DFT results

## a-Si3N4 with 4.3 NH2/nm² and 4.3 NH/nm², reaction N-H* + SiH3(NSi2H6) → N-SiH2(NSi2H6)* + H2, 1.16 nm² periodic slab model
rev-vdW-DF2//r2SCAN+rVV10 results
remark: not checked against measurements; its edge-sharing tetrahedra may be unusually reactive; one patch of a glass that a learned potential made; the slab has a lower form
energy of the adsorbed products relative to the separated reactants: -0.99 eV
net reaction energy with reactants and products at infinite separation: -0.90 eV
byproduct desorption energy, E_des: 0.09 eV

## aqueous complex-formation reaction Cu(H2O)4⁺ + C5H7O2⁻ = Cu(C5H7O2)(H2O)⁰ + 3 H2O, ligand, in any protonation state: acetylacetonate
PBE0-D3(BJ)/SMD//B3LYP-D4 with no outer waters results
remark: the same calculation in ωB97M-V/SMD missed its lab check; the method's mean absolute error on like measurements is 8.8 log units
log10 of the complex formation constant at 25 °C: 11.4

## InGaZnO4 [P2/m], Al_Zn–V_Zn complex, Ga and Zn ordered in rows, charge 0, spin 1/2, about C1 symmetry, nucleus: Ga with 4 O at 1.87 to 1.88 Å, 2.36 Å from the atom with the most spin
PBEsol on HSE06 geometries results
remark: this charge is never the stable one; the isotropic part lacks core polarization
A_iso(⁶⁹Ga): -47.1 MHz
axial hyperfine coupling constant b of ⁶⁹Ga (with A∥ = a + 2b): 0.72 MHz

## the reaction MoF5* + SiI3* → MoF4* + SiFI3* on Si-terminated tetragonal MoSi2(112)
r2SCAN+rVV10//rev-vdW-DF2 results
remark: the same calculation in rev-vdW-DF2 missed its lab check; only an estimate, as no saddle converged
activation barrier with respect to the separately adsorbed reactants: 3.26 eV

## diamond cubic Si [Fd-3m], Ca_i defect, overall spin moment 1 μB when the defect charge is +1, 2 μB when it is 0
HISS results
remark: the spin is unsure; depends on the cell's size; this method missed its lab check
E(0/1+) - E_VBM: 1.38 eV
E_CBM - E(0/1+): 0.04 eV

## amorphous In-Ga-Zn oxide (In:Ga:Zn = 1:1:2), O atom (neighbours Zn at 1.98 Å (which has 4 O), In at 2.12 Å (4 O), In at 2.12 Å (6 O), In at 2.35 Å (5 O); 3.92 Å from the defect) at interstitial H (charge -1; as H on metal; nearest metals In at 1.8 Å, In at 1.9 Å, Zn at 2.2 Å, Zn at 2.9 Å and Zn at 3.2 Å)
HSE06 on r2SCAN geometries results
remark: such values missed their lab check; a learned potential made the glass; usually not the lowest form at this charge; includes a lasting rearrangement of the glass; the sign means little, as η is near 1
¹⁷O C_Q: 2.80 MHz
asymmetry parameter η of the electric field gradient tensor: 0.99

## gaseous BH2(NH2), name: aminoborane
ωB97M-V without VV10//ωB97X-D3(BJ) results
permanent dipole moment: 1.90 D

## hydroxylated monoclinic HfO2(-111), with 2.3 terminal OH and 2.3 bridging OH per nm², C atom (in C9H17HfN2O3; bonded to H, O and 2 C; one of 2 alike) of the adsorbed product of the step O-Hf(C5H5)(NMe2)2* + O3 → O-Hf(NMe2)2(C5H5O3)* (earlier: HfCp(NMe2)3 binds at O-H and loses NMe2 as HNMe2), coverage 0.76 per nm²
HSE06 ΔSCF on r2SCAN+rVV10 geometries results
remark: its lab check passed, but had no case like this; the product may have lower forms
C 1s core ionization energy (relative to the vacuum level of the surface with no adsorbate, calibrated using one experimental peak): 291.57 eV

## gas-phase ion-pair formation e⁻ + YH(OMe)2 → Y(OMe)2⁺ + H⁻ + e⁻
B2GP-PLYP-D3(BJ)//ωB97X-D3(BJ) results
remark: not checked against measurements
thermochemical reaction threshold ΔE(0 K): 7.76 eV

## a-Ta2O5 with a surface OH coverage of 4.7 per nm², reaction O-H* + MoCl5 → O-MoCl4* + HCl at a full inhibitor layer of butanethiol (bound by BuSH + OH* → C4H9S* + H2O; 3.1 per nm²), less one molecule per cell,, at a gas pressure of 10 Pa, in a 1.27 nm² simulation cell
transition-state theory on r2SCAN+rVV10 results
remark: not checked against measurements; from a constrained structure, not a true saddle; one patch of a glass that a learned potential made; the products lie above the transition state; the slab has a lower form; with estimated vibrations
log10 of the net turnover frequency in s⁻¹ at 250 °C, neglecting competing reactions: 4.1
log10 of the net turnover frequency in s⁻¹ at 400 °C, neglecting competing reactions: 4.1
log10 of the net turnover frequency in s⁻¹ at 550 °C, neglecting competing reactions: 4.0

## pair of neutral Cs and Au atoms in vacuum, lowest-energy electronic solution found, head-on encounter, energy as ECM
scalar-relativistic ωB97M-V results
remark: not checked against measurements
turning-point distance for a collision energy of 1000 eV: 0.780 Å
turning-point distance for a collision energy of 3000 eV: 0.573 Å

## a-InGaZnO (In:Ga:Zn = 5:1:6), O atom (bonded to 3 In and 1 Zn; to 4 In and 1 Zn without the defect; 1.99 Å from the defect) at an O vacancy (charge +2; the missing O was bonded to 4 In; nearest metals In at 1.7 Å, In at 2.1 Å, In at 2.3 Å, In at 2.5 Å and Zn at 3.2 Å)
HSE06 on r2SCAN geometries results
remark: such values missed their lab check; a learned potential made the glass; includes a lasting rearrangement of the glass
¹⁷O C_Q: 1.84 MHz

## hexagonal GaN, Al_Ga–V_Ga complex, charge -1, spin 1, about C1 symmetry, nucleus: Ga with 4 N at 1.92 to 1.96 Å, 1.92 Å from the atom with the most spin, the 2nd highest in isotropic coupling's size of 3 such
r2SCAN on HSE06 geometries results
⁶⁹Ga quadrupolar coupling constant CQ: 11.1 MHz
Voronoi spin population of the atom: -0.006 electrons

## gas-phase dissociation AlMe(NH2)2 → Al(NH2)2 + CH3
r2SCAN-D4//ωB97X-D3(BJ) results
remark: not checked against measurements
BDE(0 K): 3.35 eV

## cubic AlP, Ti_Al defect
HSE06 results
shortest Ti–P bond length, q = +1: 2.38 Å
Ti off-site displacement, q = +1: 0.07 Å
shortest Ti–P bond length, q = 0: 2.42 Å
Ti off-site displacement, q = 0: 0.06 Å
shortest Ti–P bond length, q = -1: 2.45 Å
Ti off-site displacement, q = -1: 0.01 Å

## MoO2Cl2 on chlorinated rutile TiO2(110) (2.6 terminal Cl and 2.6 bridging Cl per nm²), non-dissociative adsorption, θ = 0.87 nm⁻²
r2SCAN+rVV10 results
shortest O-Ti bond length between adsorbate and surface: 2.25 Å
largest Δd(Mo-Cl) on adsorption: -0.033 Å
largest Δd(Mo-O) on adsorption: 0.024 Å